Calculations on a boron dopant on an antimony site (BSb) in AlSb (aluminum antimonide) in F4̄3m, cubic with DD-RSH-CAM yield a nearest-neighbour B–Al distance, charge state -2 of 2.13 Å and a B displacement from the ideal lattice site, charge state -2 of 0.03 Å.
Calculations on a boron dopant on a phosphorus site (BP) in cubic aluminum phosphide with DD-RSH-CAM yield a nearest-neighbour B–Al distance, charge state 0 of 2.17 Å, a B displacement from the ideal lattice site, charge state 0 of 0.10 Å, a nearest-neighbour B–Al distance, charge state -1 of 2.11 Å, a B displacement from the ideal lattice site, charge state -1 of 0.08 Å, a nearest-neighbour B–Al distance, charge state -2 of 2.07 Å and a B displacement from the ideal lattice site, charge state -2 of 0.02 Å.